DFT results

At the PBEsol level, PbSnGe3Si3 (space group Pm) (biaxially strained by -1% in the (001) plane) shows a volume of 24.5 Å3/atom. At the PBEsol level, Sc2TmO4I (space group P4/mmm) shows a ΔEf of -3.05 eV/atom.